DFT results

When the β-Al₀.₂₅In₀.₂₅Ga₁.₅O₃–β-Ga₂O₃ heterointerface grown on β-Ga₂O₃(001) is calculated with a dielectric-dependent hybrid+SOC (remark: this method failed a lab check: barrier for holes), the VBO (first layer − the second layer) is 0.007 eV.
We ran DFT-r2SCAN on Ag3Sn on AlN(0001) and found that its interface energy is 2.00 J/m².
We ran r2SCAN+rVV10 with HSE06 band edges on the Pd₁₃Te₃(110) [Fd3̄m]/KPrS₂(101̄4) [R3̄m] contact (remark: this method failed a lab check: a barrier's change between two metals on one substrate; 4f levels left out) and found that its electron barrier height is 1.08 eV and its hole barrier height is 2.00 eV.
When ZnS(0001)A [P6₃mc] [4H polytype] deposited on TeO₂(110) [P4₁2₁2] is calculated with r2SCAN+rVV10, the ideal work of separation (W_sep) is 0.95 J/m², the shortest distance across the interface is 1.89 Å and the dipole potential step across the interface is -0.03 eV.
When the AlGaN (Al fraction 0.375)–AlGaN (Al fraction 0.6875) heterointerface grown on AlN(0001) is calculated with HSE06+SOC (remark: this method failed a lab check: barrier for holes), the VBO (first layer − the second layer) is 0.245 eV.
We ran DFT-HSE06 on the AgAlTe₂(103) [I4̄2d]/AgInSe₂(103) [I4̄2d] heterojunction, coincidence cell 3 (remark: not checked against measurements) and found that its VBO (film − the substrate) is 0.44 eV and its CBO (film − the substrate) is 1.51 eV.
We ran r2SCAN+rVV10 with HSE06 band edges on the MoS₂(0001) [R3m]/InGaAs₂(112) [P4̄m2] [zincblende (110)] heterojunction and found that its VBO (film − the substrate) is -0.57 eV and its CBO (film − the substrate) is 0.28 eV.
When the Rh/Ga₂AsP(110) contact is calculated with DFT-r2SCAN, the interface energy is -0.90 J/m².